reaction RuCp2* + O* → Ru(cyclo[CCHCHCHCH])(Cp)* + OH* on Ru(0001) precovered with 10.1 O per nm², supercell area of 1.59 nm² by harmonic transition-state theory on RPBE//rev-vdW-DF2 (remark: the barrier may be too high, as the path starts above the reactants' lowest state; may be too fast, as any rise to the separated fragments isn't counted) => base-10 logarithm of the per-site forward rate constant in s⁻¹ at 200 °C and unit coverages -7.3, base-10 logarithm of the per-site forward rate constant in s⁻¹ at 300 °C and unit coverages -3.8, base-10 logarithm of the per-site forward rate constant in s⁻¹ at 400 °C and unit coverages -1.4
reaction N2H4* → 2 NH2* on Mo(110) precovered with 1.1 PhMe per nm², supercell area of 1.75 nm² by harmonic transition-state theory on rev-vdW-DF2 (remark: this method missed its lab check on clean surfaces' barriers) => lg(k_fwd/s⁻¹) at 200 °C 11.3, lg(k_fwd/s⁻¹) at 300 °C 11.7, lg(k_fwd/s⁻¹) at 400 °C 12.0, log10 of the reverse reaction rate per site in s⁻¹ at unit coverages and 300 °C -12.8
the reaction (CH3)2NNH2* → CH3N(CH2)NH2* + H* on Rh(111) precovered with 1.9 acac per nm², 1.57 nm² cell, acac: acetylacetonate by harmonic transition-state theory on RPBE//rev-vdW-DF2 (remark: the barrier may be too high, as the path starts above the reactants' lowest state; may be too fast, as any rise to the separated fragments isn't counted) => lg(k_fwd/s⁻¹) at 200 °C 4.8, lg(k_fwd/s⁻¹) at 300 °C 6.3, lg(k_fwd/s⁻¹) at 400 °C 7.4
the reaction Ir(acac)2* + O* → Ir(CH3C(O)CHC(CH2)O)(acac)* + OH* on Ir(100), acac: acetylacetonate by harmonic transition-state theory on RPBE//rev-vdW-DF2 (remark: the barrier may be too low, as DFT didn't follow the whole path; the barrier may be far too high, as the path may not begin at the reactant's lowest pose) => base-10 logarithm of the per-site forward rate constant in s⁻¹ at 200 °C and unit coverages -2.3, base-10 logarithm of the per-site forward rate constant in s⁻¹ at 300 °C and unit coverages 0.0, base-10 logarithm of the per-site forward rate constant in s⁻¹ at 400 °C and unit coverages 1.7, log10 of the reverse reaction rate per site in s⁻¹ at unit coverages and 300 °C -3.3